Calculations on C12H12FeO6 (P21/c) with HSE yield a theoretical direct gap Eg^dir of 1.28 eV.

Calculations on C22H30O6S2 (P-1) with r2SCAN+rVV10 yield a theoretical direct gap Eg^dir of 2.07 eV.

With HSE, we obtain for HgCuTl2Br6 (C2/m) a theoretical direct gap Eg^dir of 1.91 eV and a theoretical band gap with SOC of 1.86 eV.

With HSE, we obtain for Cs2TlTiBr6 (P-1) a theoretical direct gap Eg^dir of 2.61 eV and a theoretical band gap with SOC of 2.52 eV.

With GW (G₀W₀@r2SCAN), we obtain for CaSrS2 (R-3m) a theoretical direct gap Eg^dir of 5.06 eV, a quasiparticle renormalization factor Z at the VBM of 0.78, a renormalisation factor Z at the conduction-band minimum of 0.82, a theoretical band gap with SOC of 4.32 eV and a theoretical smallest direct gap including spin–orbit coupling (SOC) of 5.03 eV.

Calculations on Na2DyMoO4(PO4) (Ibca) with HSE (remark: 4f levels left out) yield a theoretical direct gap Eg^dir of 5.76 eV.

Calculations on ZrPu2Cs3Te6 (C2/m) with HSE yield a theoretical direct gap Eg^dir of 0.60 eV.

With r²SCAN, we obtain for MoCsHP2O9 (P21/c) a theoretical direct gap Eg^dir of 3.61 eV.

With HSE, we obtain for RhF3 (Cmc21) a theoretical direct gap Eg^dir of 2.76 eV and a theoretical band gap with SOC of 2.64 eV.

Calculations on C12H13F3N2O4 (P21) with r2SCAN+rVV10 yield a theoretical direct gap Eg^dir of 4.58 eV.

With HSE, we obtain for AuK5Br4 (C2/m) a theoretical direct gap Eg^dir of 4.00 eV, a theoretical band gap with SOC of 3.91 eV and a theoretical smallest direct gap including spin–orbit coupling (SOC) of 3.91 eV.

Calculations on C4H4BrN2NaO3 (C2/c) with HSE yield a theoretical direct gap Eg^dir of 4.47 eV and a theoretical band gap with SOC of 4.42 eV.

Calculations on ReSmBa2O6 (Fm-3m) with HSE (remark: 4f levels left out) yield a theoretical direct gap Eg^dir of 1.26 eV.

With HSE, we obtain for Ca2HoUO6 (R3) (remark: 4f levels left out) a theoretical direct gap Eg^dir of 4.06 eV.

With HSE, we obtain for Ba3Sb4 (Fdd2) a theoretical direct gap Eg^dir of 0.98 eV, a theoretical band gap with SOC of 0.72 eV and a theoretical smallest direct gap including spin–orbit coupling (SOC) of 0.87 eV.

With r²SCAN, we obtain for Ag2Ca3Si4O14 (C2/c) a theoretical direct gap Eg^dir of 1.30 eV.

Calculations on Cd2CaTeO6 (P21/c) with r²SCAN yield a theoretical direct gap Eg^dir of 2.44 eV and a theoretical band gap with SOC of 2.44 eV.

With HSE, we obtain for Tl2Nb6VCl18 (R-3) a theoretical direct gap Eg^dir of 1.37 eV and a theoretical band gap with SOC of 1.25 eV.

Calculations on Ag7NbS6 (P1) with HSE yield a theoretical direct gap Eg^dir of 1.94 eV and a theoretical band gap with SOC of 1.71 eV.

Calculations on CsLiAg2Br4 (I222) with r2SCAN+rVV10 yield a theoretical direct gap Eg^dir of 3.15 eV.

Calculations on PuCsCl4 (P21/c) with HSE yield a theoretical direct gap Eg^dir of 3.34 eV.

With HSE, we obtain for TbBr2Cl (C2/m) (remark: 4f levels left out) a theoretical direct gap Eg^dir of 5.06 eV.

With HSE, we obtain for SnCa2Cs3Cl9 (P-3m1) a theoretical direct gap Eg^dir of 4.85 eV, a theoretical band gap with SOC of 4.52 eV and a theoretical smallest direct gap including spin–orbit coupling (SOC) of 4.70 eV.

With HSE, we obtain for (NH4)2Co(SO4)2·6H2O (P21/c) a theoretical direct gap Eg^dir of 5.08 eV.